First-principles data

- the reaction N2H4* → 2 NH2* on Ir(111) precovered with 7.8 Cl per nm², 1.03 nm² cell: optB88-vdW//rev-vdW-DF2 (remark: the same calculation in rev-vdW-DF2 missed its lab check on clean surfaces' barriers; the search may have missed a lower arrangement of the layer; the saddle is mainly another motion than the bond's breaking) change in apparent activation energy relative to the clean surface, both measured from the gas phase 0.31 eV
- amorphous Ga-Zn oxide (Ga:Zn = 5:1), O atom (neighbours Ga at 1.84 Å (which has 4 O), Ga at 1.85 Å (5 O), Ga at 2.02 Å (4 O); 2.54 Å from the defect) at an O vacancy holding two H (charge 0; as two H on metals; the missing O was bonded to 2 Ga and 1 Zn; nearest metals Ga at 1.7 Å, Ga at 1.9 Å, Zn at 2.0 Å, Ga at 3.0 Å and Ga at 3.2 Å): LAK ΔSCF on r2SCAN geometries (remark: not checked against measurements; a learned potential made the glass) O 1s core-level binding energy shift relative to the O average in the defect-free film -0.25 eV
- amorphous In-Ga-Zn oxide (In:Ga:Zn = 5:1:3), O atom (bonded to 1 In, 1 Ga and 1 Zn; 3.58 Å from the defect) at an O vacancy (charge +2; the missing O was bonded to 2 In and 2 Zn; nearest metals Zn at 2.4 Å, In at 2.6 Å, Zn at 2.6 Å, In at 2.7 Å and In at 3.3 Å): LAK on r2SCAN geometries (remark: such values missed their lab check; a learned potential made the glass; includes a lasting rearrangement of the glass) NQCC C_Q for ¹⁷O 3.84 MHz
- amorphous multicomponent oxide with In, Ga and Zn cations in a mole ratio of 2:1:2, O atom (bonded to 3 In and 1 Zn at 2.10 to 2.24 Å), defect-free, quenched sample 6: HSE06 on r2SCAN geometries (remark: such values missed their lab check; a learned potential made the glass) NQCC C_Q for ¹⁷O 2.35 MHz
- InGaZnO4 (R3m) with Ta on 4% of the In sites (4.9×10²⁰ cm⁻³), crystal with Ga and Zn in separate layers, periodic array of neutral dopants, at the undoped r2SCAN lattice, no spin-orbit coupling: LAK on r2SCAN geometries (remark: not checked against measurements) VBM energy of the doped crystal relative to the pristine VBM, after alignment at the host cores 0.009 eV, fraction of spectral weight preserved at the valence band edge 99 %, projection of the VBM state onto Ta 0.0 %, ΔEC on doping (host-core aligned) -0.009 eV, spectral weight retained by the conduction band edge 99 %, CBM weight on Ta 0.8 %
- amorphous phase of Zr2Al2O7, one N2 molecule, at one cell's bottleneck, in a ring of 3 Al, 2 Zr and 5 O atoms, centred 1.45 Å from the nearest atom of the undisturbed glass, closest contact N to O 2.20 Å: r2SCAN on r2SCAN+rVV10 geometries (remark: not checked against measurements; a learned potential made the glass; bonds of the glass change; for the intact gas, which may also react with the glass; a lower path may be missing) percolation barrier for permeation through the glass, measured from the free gas 5.35 eV, diffusion energy barrier ΔE_diff (top of the easiest pathway through the glass, with the lowest-energy site as zero) 4.06 eV
- substitutionally P-doped Σ5 (210)[001] symmetric tilt GB in fcc Cu, one P atom per 0.14 nm² of boundary, pulled along its normal at 0 K with the lateral lattice held, 30-site bicrystal 3.6 Å across at its narrowest with boundaries 12 Å apart: RPBE (remark: not checked against measurements) change in peak tensile stress relative to the pristine grain boundary -19.5 %
- amorphous HfO2 with 6.7 F per nm², C atom (bonded to 3 H and Ga; C-Ga 1.99 Å) of intact adsorbed GaMe3, coverage 0.84 per nm²: r2SCAN on r2SCAN+rVV10 geometries (remark: one small patch, and a learned potential made the glass; the surface is metastable, as it has a lower form) atoms-in-molecules (AIM) charge on C in the ground state -0.42 e, Q_Bader of C (final state, incl. core-hole charge) -1.25 e, adsorbate Bader electron gain in the core-hole state (overstates charge transfer) 0.12
- NiAl (nickel monoaluminide) (space group Pm-3m, #221), in shear on (110) along [1-10], other stresses relaxed: DFT (r2SCAN) (remark: past the first instability in r2SCAN) relative volume change at 49% shear strain 4.0 %, relative volume change at 52.5% shear strain 5.0 %, relative volume change at 56% shear strain 6.2 %, relative volume change at 57.8% shear strain 6.9 %, relative volume change at 59.5% shear strain 7.7 %
- the reactant complex of the gas-phase protolysis Ta(CH3O)5 + HCOOH → Ta(CH3O)4(HCOO) + CH3OH, singlet: PBE0-D3(BJ)//ωB97X-D3(BJ) (remark: not checked against measurements) relative enthalpy ΔH at 298 K (isolated reactants taken as zero) -38.2 kJ mol⁻¹
- fluorine substituting for oxygen in amorphous InGaZnO4 with a low density of 5.24 g/cm³, at an O site originally bonded to Ga at 1.86 Å, Ga at 1.90 Å, Zn at 2.03 Å, Zn at 2.27 Å: HSE06 (relaxed in HSE06) (remark: a learned potential made the glass; not checked against measurements; one site in one model; one of its charges may have a lower form; the ion has left its site, so it's more like an interstitial near a neutral vacancy; includes a lasting rearrangement of the glass) charge-state transition level (+1/-1) under the CBM -0.37 eV
- interstitial nitrogen just below the silicon-terminated (10-12) surface of TaSi2, the most weakly bound atom of an adsorbed layer of 4.9 N atoms/nm² (5 per cell), with the others left on the surface, most stable site up to 2.15 Å deep: BEEF-vdW on rescaled rev-vdW-DF2 geometries (remark: the same calculation in rev-vdW-DF2 missed its lab check on pure metals) energy relative to the N adatom 0.53 eV
- solid Fe(C15H19)2 (C15H19 has SMILES CC(C)c1c[c-](C(C)C)c2ccccc12), molecular crystal, space group P21/c, 4 formula units per primitive cell: PBE0-D4//rev-vdW-DF2 (remark: the same calculation in rev-vdW-DF2 missed its lab check on differences between like compounds) sublimation energy excluding zero-point and thermal contributions 123.1 kJ mol⁻¹, heat of sublimation at 298 K (approximated as static energy − 2RT) 118.1 kJ mol⁻¹, D4 dispersion correction to the static sublimation energy 153.7 kJ mol⁻¹
- amorphous In-Ga oxide (In:Ga = 1:2), O atom (bonded to 3 Ga; 2.98 Å from the defect) at interstitial H (charge +1; as a hydroxyl; nearest metals Ga at 2.5 Å, Ga at 2.6 Å, Ga at 2.8 Å, Ga at 2.9 Å and In at 3.1 Å): DFT (r2SCAN) (remark: not checked against measurements; a learned potential made the glass; includes a lasting rearrangement of the glass; without the cell's charged background, about 0.2 eV higher per unit of positive charge; with the core hole its sign may differ) O 1s BE shift (initial state only) vs. mean O BE of the defect-free film 0.12 eV, ΔEB(O 1s, initial state) with respect to the same site in the defect-free cell 0.02 eV
- Al(N(CH3)2)2* → Al(N(CH3)2)* + N(CH3)2* on the Al/Ru-terminated RuAl(110) surface: r2SCAN+rVV10//rev-vdW-DF2 (remark: the same calculation in rev-vdW-DF2 missed its lab check; the slab's lower magnetic state isn't used) forward activation barrier from the adsorbed reactant 0.56 eV
- GaAl7N8 (space group Cm), Bi on Al's site, an ordered alloy, on the 4b site with 4 N neighbours at a mean 1.89 Å: DD-RSH-CAM zero-phonon transition energy for hole capture by the q = 0 defect 3.25 eV, lattice relaxation energy for hole capture by the 0 charge state 0.72 eV, average vibrational quantum for hole capture by a center of charge 0 69 meV, lower bound on the HR factor for hole capture at charge 0 10.5, classical barrier for nonradiative hole capture in charge state 0 2.22 eV, luminescence band maximum for radiative capture of a hole by the defect with charge 0 2.53 eV
- a free-standing (110) film of 4 cation layers cut from rutile (P42/mnm) TiO2, 2×1 cell, with 1 × (3 O replaced by 2 N) on each face per 38 Å² cell: r2SCAN+rVV10 (remark: not checked against measurements) average bond length d_avg in cation layer 1 from the surface (mean of both sides of the slab) 1.905 angstrom, average bond length d_avg in cation layer 2 from the surface (mean of both sides of the slab) 1.959 angstrom
- surface-fluorinated α-Al2O3(0001), 10.2 F nm⁻², ligand transfer F* + Zn(C2H5)2 → C2H5* + ZnF(C2H5), which hands C2H5 to a top Al atom (originally bonded to 2 O and 2 F), 1.37 nm² cell: HSE06-D3(BJ)//r2SCAN+rVV10 (remark: not checked against measurements; the starting site has a lower form) relative energy of the most stable bound configuration found, referenced to the separated reactants -1.54 eV, reaction energy from the most stable bound state found to the separated products 1.89 eV
- an O vacancy with added F near the interface of monoclinic HfO2(001) on amorphous SiO2, 0.6 Å into the amorphous SiO2 from interface 1: hybrid DFT (HSE06) (remark: one site in one model; its depth differs with its charge) total spin magnetisation in charge state -1 0.00 Bohr magnetons, shortest interatomic distance from the F atom to a bonded neighbour, Si, charge state -1 1.620 angstrom, IAO charge on the fluorine atom (q = -1) -0.57 e
- reaction Ru(acac)2(CO)2* + H* → Ru(acac)(CO)2* + Hacac* on Ru(10-15) precovered with 8.9 H per nm², 1.69 nm² cell, Hacac: acetylacetone (enol), acac: acetylacetonate: RPBE//rev-vdW-DF2 (remark: the clean surface was searched harder than the layer; DFT didn't follow the whole path; it binds differently on the clean surface; the clean surface's cell may differ in width; the clean surface's value is doubtful) change in apparent activation energy relative to the clean surface, both measured from the gas phase 1.62 eV
- N dopant at the O site of amorphous Ga-Zn-O with cation ratio Ga:Zn = 1:2: DD-PBE0 (remark: a learned potential made the glass; not checked against measurements, and a related check on crystals missed) standard deviation over sites of the reaction energy for filling the O vacancy from ½N2 (charge 0 when empty, -1 when filled, Fermi level at the CBM) 0.45 eV, standard deviation over sites of the reaction energy for filling the O vacancy from ½N2 (charge +2 when empty, -1 when filled, Fermi level at the CBM) 0.67 eV
- ordered AlSb0.75As0.25 (space group P-43m, #215), sulfur atom occupying an antimony lattice site (SSb), an ordered alloy: DD-RSH-CAM (remark: a charge may not be stable; a further charge may be stable; this method missed its lab check) most positive stable charge state 1 e, lowest stable charge state -1 e
- bare In0.5Ga0.5As(110), surface As atom (bonded to 2 In, and to O of the adsorbate; 0.2 Å above the adsorbate-free surface's top heavy atom) beside adsorbed atomic O, coverage 0.69 per nm²: PBEsol ΔSCF on r2SCAN+rVV10 geometries (remark: its lab check passed, but had no case like this; the alloy is an ordered stand-in; its calibration, in a metal, may not carry over; a bond of the surface opens) As 3d5/2 BE (vs. E_vac of the adsorbate-free surface, one-point calibration to experiment) 46.16 eV
- RhSi (rhodium silicide) (space group Pnma, #62), Ir solute, rich limits set by the pure elements or spontaneous vacancies, ignoring other compounds: DFT (r2SCAN) (remark: not checked against measurements) activation energy for interstitial diffusion at equilibrium under Rh-rich conditions, referenced to the most stable site 4.03 eV, activation energy for interstitial diffusion at equilibrium under Si-rich conditions, referenced to the most stable site 5.72 eV